compound, system, functional, remark, ⟨ECoN⟩ of Ti, ⟨d_bond⟩ of Ti [Å], average q_Bader(Ti) [e], average change in bond vectors far from the dopants [Å]
"freestanding (111)-oriented Hf₀.₅Zr₀.₅O₂ thin film 6 cation layers thick, cut from the ferroelectric orthorhombic Pca2_1 phase", "polar axis c, Hf and Zr in alternate planes, with 1 × (OH⁻ added on the positive face and H⁺ added on the negative face), doped with 1 Ti for Hf per 45 Å² cell, dopants in the middle layers", r2SCAN+rVV10, not checked against measurements, 5.9, 2.018, 2.35, 0.01